{"compound": "low-density amorphous InGaZnO4 (5.53 g/cm³) containing one interstitial H2 molecule", "system": "E_F at the CBM, relative to H2 gas", "method": "HSE06", "remark": "a learned potential made the glass; not checked against measurements", "standard deviation over sites beside voids of the formation energy (charge 0, where H2 stays whole) [eV]": 0.06}